ordered Sn0.5Ge0.5Se (Cm) by HSE06 hybrid DFT => calculated Eg (direct) 0.33 eV
KNa(NO2)2 (Pmm2) by HSE06 hybrid DFT => calculated Eg (direct) 4.34 eV
chalcopyrite magnesium germanium phosphide by HSE06 hybrid DFT => calculated Eg (direct) 2.10 eV; vs experiment: MgGeP2 (sphalerite, F-43m): band gap 2.0 eV
Na2PdCl4 (P4/mmm) by HSE06 hybrid DFT => calculated Eg (direct) 2.82 eV